Within SevenNet-l3i5+D3(BJ) (machine-learned potential), a neutral C interstitial in B20 CoSi in P213 (32-atom cell, Co-rich) is found to have a ΔEf of 3.18 eV.
A neutral Sb-on-Ge antisite in a sheet of GeSb2Te4 (28-atom cell, from the pure elements) was studied in DFT (PBE), where its ΔEf equals 0.30 eV.
Within DFT (PBE), a neutral vacant N site in Fe₈CN in Fm-3m (40-atom simulation cell, with respect to the elemental phases) is found to have a ΔEf of 0.80 eV.
A neutral vacant Se site (next to 3 Ti) in TiSn₂S₄Se₂ in P3m1 (36-atom simulation cell, with respect to the elemental phases) was studied in SevenNet-0+D3(BJ) (machine-learned potential), where its ΔEf equals 1.91 eV.
Within SevenNet-0 (machine-learned potential), a neutral vacant Al site (site 2 of 2) in ordered In₀.₆Al₀.₄P in Cm (30-atom simulation cell, with respect to the elemental phases) is found to have a ΔEf of 3.63 eV.
Within PET-OMat-S (machine-learned potential), a neutral Cu-on-Al antisite in CuCoAl₂ in P4/mmm (32-atom simulation cell, with respect to the elemental phases) is found to have a ΔEf of 0.83 eV.
A neutral vacant Sn site in Cu₂ZnSnS₄ in I-4 (32-atom simulation cell, with respect to the elemental phases) was studied in DFT (PBE), where its ΔEf equals 3.07 eV.
A neutral vacant N site (next to 3 Al and 1 Sc) in ScInAl₂N₄ in P3m1 (32-atom simulation cell, with respect to the elemental phases) was studied in vdW-DF-C09 (remark: doubtful: it includes the strain energy of another functional's geometry), where its ΔEf equals 5.10 eV.
Within DFT (PBE), the neutral Na self-interstitial in NaAlSi in Cmme (referenced to the elemental phases, 24 atoms per supercell, biaxial ε∥ = -1% in (110)) is found to have a ΔEf of 1.21 eV.
A neutral Ta vacancy in TiTaNbC3 in I4mm (30-atom cell, from the pure elements) was studied in DFT-LDA, where its ΔEf equals 6.18 eV.
Within SevenNet-l3i5 (machine-learned potential), a neutral H interstitial in In4P3Sb in P-43m (32-atom cell, from the pure elements) is found to have a ΔEf of 0.73 eV.
A neutral Mg vacancy in MgZn4O5 in R-3m (40-atom cell, from the pure elements) was studied in r2SCAN meta-GGA, where its ΔEf equals 7.69 eV.
Within DFT (PBE), a neutral O interstitial in Zr2Co21B6 in Fm-3m (29-atom cell, from the pure elements) (remark: doubtful) is found to have a ΔEf of 2.27 eV.
Within SevenNet-l3i5 (machine-learned potential), a neutral vacant P site in MoNiP₂ in P-3m1 ((0001) biaxial strain ε = +0.8% (indexed on the ordered crystal's axes), 36 atoms per cell, elemental reference states) is found to have a ΔEf of 0.75 eV.
A neutral N vacancy (site 1 of 2) in In4N2PSb in P1 (32-atom cell, from the pure elements) was studied in DFT (PBE) (remark: doubtful: it includes the strain energy of another functional's geometry), where its ΔEf equals -1.41 eV.
Within MACE-MPA-0 (machine-learned potential), a neutral Pb vacancy (next to 10 Pb and 2 Sb) in Pb5Sb in R32 (24-atom cell, Pb-rich) is found to have a ΔEf of 0.28 eV.